At the r²SCAN level, Fe7Al12 in P-1 shows a modulus of elasticity in shear of 74 GPa and a tensile modulus of 186 GPa.
At the r²SCAN level, Pt6B in C2/c, monoclinic shows a modulus of elasticity in shear of 17 GPa and a tensile modulus of 49 GPa.
According to r²SCAN, Cu4Se5S in Pmmn, orthorhombic has a modulus of elasticity in shear of 15 GPa and a tensile modulus of 42 GPa.
At the r²SCAN level, Lu4SnN3 in P63/mmc shows a modulus of elasticity in shear of 102 GPa and a tensile modulus of 247 GPa.
At the r²SCAN level, FeIr in Pm-3m, cubic shows a modulus of elasticity in shear of 96 GPa and a tensile modulus of 255 GPa.
According to r²SCAN, Ti5Ga2C3 in R-3m, rhombohedral has a modulus of elasticity in shear of 129 GPa and a tensile modulus of 306 GPa.
At the r²SCAN level, Ni7RhSi8 in P-1, triclinic shows a modulus of elasticity in shear of 84 GPa and a tensile modulus of 219 GPa.
At the r2SCAN+rVV10 level, ScSnO2 in R-3m, rhombohedral shows a modulus of elasticity in shear of 58 GPa and a tensile modulus of 151 GPa.